First-principles data

Q: What does DFT-r2SCAN give for the (31$\bar{1}$) face of Ce-Ru-Sn compound CeRuSn (C2/m)?
A: The surface energy is 0.91 J/m2.

Task: estimate the DFT-r2SCAN result for the (010) surface of AgSn2As3 (Cc).
Answer: surface energy 0.54 J/m2